Simulation summary

According to r²SCAN, a substitutional nitrogen impurity (N_O) in amorphous InGaZnO4 (threefold O site in the pristine host, with Ga at 1.81 Å, Zn at 2.00 Å and In at 2.10 Å) (remark: a learned potential made the glass; not checked against measurements, and a related check on crystals missed; a single hole may be bound too weakly; one site in one model) has a transition level below conduction band (+1/0) of 0.72 eV, a transition level below conduction band (0/-1) of 0.46 eV, a transition level above valence band (+1/0) of 0.53 eV and a transition level above valence band (0/-1) of 0.79 eV.